{"compound": "cobalt manganite", "space_group": "I41/amd", "method": "r²SCAN+U", "Pugh's ductility index (B/G)": 2.59, "longitudinal sound velocity vL [km s⁻¹]": 6.80, "transverse sound velocity [km s⁻¹]": 3.43, "average speed of sound [km s⁻¹]": 3.85, "TD [K]": 517, "κph,min [W m⁻¹ K⁻¹]": 1.5}
{"compound": "KUO2(NO3)3", "space_group": "C2/c", "method": "DFT-r2SCAN", "Pugh's ductility index (B/G)": 3.09, "longitudinal sound velocity vL [km s⁻¹]": 2.41, "transverse sound velocity [km s⁻¹]": 1.15, "average speed of sound [km s⁻¹]": 1.29, "TD [K]": 158, "κph,min [W m⁻¹ K⁻¹]": 0.44}
{"compound": "RhNiCa2O6", "space_group": "C2/m", "method": "r²SCAN+U", "Pugh's ductility index (B/G)": 3.09, "longitudinal sound velocity vL [km s⁻¹]": 6.56, "transverse sound velocity [km s⁻¹]": 3.12, "average speed of sound [km s⁻¹]": 3.51, "TD [K]": 466, "κph,min [W m⁻¹ K⁻¹]": 1.4}
{"compound": "C16H12CuN4O4", "space_group": "C2/c", "method": "r²SCAN+rVV10", "Pugh's ductility index (B/G)": 1.60, "longitudinal sound velocity vL [km s⁻¹]": 3.43, "transverse sound velocity [km s⁻¹]": 2.00, "average speed of sound [km s⁻¹]": 2.22, "TD [K]": 309, "κph,min [W m⁻¹ K⁻¹]": 0.90}
{"compound": "Pd4Cu3Ga", "space_group": "I4/mmm", "method": "DFT-r2SCAN", "remark": "metallic, and in good metals electrons carry most of the heat", "Pugh's ductility index (B/G)": 3.58, "longitudinal sound velocity vL [km s⁻¹]": 4.76, "transverse sound velocity [km s⁻¹]": 2.15, "average speed of sound [km s⁻¹]": 2.42, "TD [K]": 303, "κph,min [W m⁻¹ K⁻¹]": 0.89}
{"compound": "NiMo4Ta5", "space_group": "P4/mmm", "method": "DFT-r2SCAN", "remark": "metallic, and in good metals electrons carry most of the heat", "Pugh's ductility index (B/G)": 3.04, "longitudinal sound velocity vL [km s⁻¹]": 4.93, "transverse sound velocity [km s⁻¹]": 2.36, "average speed of sound [km s⁻¹]": 2.65, "TD [K]": 312, "κph,min [W m⁻¹ K⁻¹]": 0.84}
{"compound": "V6RuIr5", "space_group": "Cmmm", "method": "DFT-r2SCAN", "remark": "metallic, and in good metals electrons carry most of the heat", "Pugh's ductility index (B/G)": 2.35, "longitudinal sound velocity vL [km s⁻¹]": 5.53, "transverse sound velocity [km s⁻¹]": 2.88, "average speed of sound [km s⁻¹]": 3.23, "TD [K]": 401, "κph,min [W m⁻¹ K⁻¹]": 1.1}
{"compound": "Y4La5Ca", "space_group": "P4/mmm", "method": "DFT-r2SCAN", "remark": "metallic, and in good metals electrons carry most of the heat", "Pugh's ductility index (B/G)": 1.49, "longitudinal sound velocity vL [km s⁻¹]": 3.33, "transverse sound velocity [km s⁻¹]": 1.98, "average speed of sound [km s⁻¹]": 2.19, "TD [K]": 196, "κph,min [W m⁻¹ K⁻¹]": 0.36}
{"compound": "Pt2RhMn", "space_group": "P4/mmm", "method": "DFT-r2SCAN", "remark": "metallic, and in good metals electrons carry most of the heat", "Pugh's ductility index (B/G)": 2.07, "longitudinal sound velocity vL [km s⁻¹]": 4.85, "transverse sound velocity [km s⁻¹]": 2.63, "average speed of sound [km s⁻¹]": 2.94, "TD [K]": 358, "κph,min [W m⁻¹ K⁻¹]": 0.94}
{"compound": "TiNiF6", "space_group": "R-3", "method": "r²SCAN+U", "Pugh's ductility index (B/G)": 0.70, "longitudinal sound velocity vL [km s⁻¹]": 4.34, "transverse sound velocity [km s⁻¹]": 3.04, "average speed of sound [km s⁻¹]": 3.30, "TD [K]": 423, "κph,min [W m⁻¹ K⁻¹]": 1.1}
{"compound": "Ni3Sb2S2", "space_group": "I213", "method": "DFT-r2SCAN", "remark": "metallic, and in good metals electrons carry most of the heat", "Pugh's ductility index (B/G)": 3.11, "longitudinal sound velocity vL [km s⁻¹]": 4.17, "transverse sound velocity [km s⁻¹]": 1.98, "average speed of sound [km s⁻¹]": 2.22, "TD [K]": 257, "κph,min [W m⁻¹ K⁻¹]": 0.68}
{"compound": "Ir4FeY2Si3", "space_group": "P-4m2", "method": "DFT-r2SCAN", "remark": "metallic, and in good metals electrons carry most of the heat", "Pugh's ductility index (B/G)": 2.76, "longitudinal sound velocity vL [km s⁻¹]": 5.08, "transverse sound velocity [km s⁻¹]": 2.51, "average speed of sound [km s⁻¹]": 2.82, "TD [K]": 329, "κph,min [W m⁻¹ K⁻¹]": 0.86}
{"compound": "Co2Rh3", "space_group": "C2/m", "method": "DFT-r2SCAN", "remark": "metallic, and in good metals electrons carry most of the heat", "Pugh's ductility index (B/G)": 2.34, "longitudinal sound velocity vL [km s⁻¹]": 5.59, "transverse sound velocity [km s⁻¹]": 2.92, "average speed of sound [km s⁻¹]": 3.27, "TD [K]": 415, "κph,min [W m⁻¹ K⁻¹]": 1.2}
{"compound": "GaLa3OS5", "space_group": "Pnma", "method": "DFT-r2SCAN", "Pugh's ductility index (B/G)": 1.82, "longitudinal sound velocity vL [km s⁻¹]": 5.11, "transverse sound velocity [km s⁻¹]": 2.88, "average speed of sound [km s⁻¹]": 3.20, "TD [K]": 340, "κph,min [W m⁻¹ K⁻¹]": 0.77}
{"compound": "InPt6Co", "space_group": "P4/mmm", "method": "DFT-r2SCAN", "remark": "metallic, and in good metals electrons carry most of the heat", "Pugh's ductility index (B/G)": 3.23, "longitudinal sound velocity vL [km s⁻¹]": 4.22, "transverse sound velocity [km s⁻¹]": 1.97, "average speed of sound [km s⁻¹]": 2.22, "TD [K]": 266, "κph,min [W m⁻¹ K⁻¹]": 0.74}
{"compound": "C8H8Cu3Na2O16", "space_group": "P-1", "method": "r²SCAN+rVV10", "Pugh's ductility index (B/G)": 2.06, "longitudinal sound velocity vL [km s⁻¹]": 3.61, "transverse sound velocity [km s⁻¹]": 1.96, "average speed of sound [km s⁻¹]": 2.19, "TD [K]": 292, "κph,min [W m⁻¹ K⁻¹]": 0.84}
{"compound": "MgHg2Se2S", "space_group": "Cmc21", "method": "r²SCAN+rVV10", "Pugh's ductility index (B/G)": 3.84, "longitudinal sound velocity vL [km s⁻¹]": 3.40, "transverse sound velocity [km s⁻¹]": 1.49, "average speed of sound [km s⁻¹]": 1.69, "TD [K]": 168, "κph,min [W m⁻¹ K⁻¹]": 0.40}
{"compound": "ZnCrY2C", "space_group": "P4/mmm", "method": "DFT-r2SCAN", "remark": "metallic, and in good metals electrons carry most of the heat", "Pugh's ductility index (B/G)": 1.41, "longitudinal sound velocity vL [km s⁻¹]": 5.84, "transverse sound velocity [km s⁻¹]": 3.53, "average speed of sound [km s⁻¹]": 3.90, "TD [K]": 432, "κph,min [W m⁻¹ K⁻¹]": 0.99}
{"compound": "Pd5La2Ge", "space_group": "I4mm", "method": "DFT-r2SCAN", "remark": "metallic, and in good metals electrons carry most of the heat", "Pugh's ductility index (B/G)": 6.05, "longitudinal sound velocity vL [km s⁻¹]": 3.24, "transverse sound velocity [km s⁻¹]": 1.19, "average speed of sound [km s⁻¹]": 1.35, "TD [K]": 148, "κph,min [W m⁻¹ K⁻¹]": 0.42}
{"compound": "Sn3PdY3", "space_group": "C2/m", "method": "DFT-r2SCAN", "remark": "metallic, and in good metals electrons carry most of the heat", "Pugh's ductility index (B/G)": 1.94, "longitudinal sound velocity vL [km s⁻¹]": 4.41, "transverse sound velocity [km s⁻¹]": 2.44, "average speed of sound [km s⁻¹]": 2.72, "TD [K]": 275, "κph,min [W m⁻¹ K⁻¹]": 0.60}
{"compound": "manganese(II) niobate", "space_group": "C2/m", "method": "r²SCAN+U", "Pugh's ductility index (B/G)": 2.32, "longitudinal sound velocity vL [km s⁻¹]": 6.11, "transverse sound velocity [km s⁻¹]": 3.19, "average speed of sound [km s⁻¹]": 3.57, "TD [K]": 455, "κph,min [W m⁻¹ K⁻¹]": 1.3}
{"compound": "Ag3SeF2", "space_group": "Immm", "method": "DFT-r2SCAN", "remark": "metallic, and in good metals electrons carry most of the heat", "Pugh's ductility index (B/G)": 7.88, "longitudinal sound velocity vL [km s⁻¹]": 3.37, "transverse sound velocity [km s⁻¹]": 1.11, "average speed of sound [km s⁻¹]": 1.26, "TD [K]": 147, "κph,min [W m⁻¹ K⁻¹]": 0.47}
{"compound": "Mg2V3O8", "space_group": "C2/m", "method": "r²SCAN+U", "Pugh's ductility index (B/G)": 2.60, "longitudinal sound velocity vL [km s⁻¹]": 7.46, "transverse sound velocity [km s⁻¹]": 3.76, "average speed of sound [km s⁻¹]": 4.22, "TD [K]": 573, "κph,min [W m⁻¹ K⁻¹]": 1.7}
{"compound": "BaAgSeF", "space_group": "P4/nmm", "method": "DFT-r2SCAN", "Pugh's ductility index (B/G)": 2.19, "longitudinal sound velocity vL [km s⁻¹]": 3.66, "transverse sound velocity [km s⁻¹]": 1.95, "average speed of sound [km s⁻¹]": 2.18, "TD [K]": 230, "κph,min [W m⁻¹ K⁻¹]": 0.53}